First-principles data

| Compound | System | Functional | Remark | Stable charge with the Fermi level at the VBM of amorphous ZrO2 [e] | Stable charge with the Fermi level at the CBM of amorphous ZrO2 [e] |
|---|---|---|---|---|---|
| extra H atom at an interstitial site near the amorphous ZrO2/amorphous Al2O3 interface | 1.7 Å into the amorphous Al2O3 from interface 1, bonded to 1 O at charge +1, bonded to 1 Al at charge -1 | HSE | one site in one model; shallow levels aren't counted | 1 | -1 |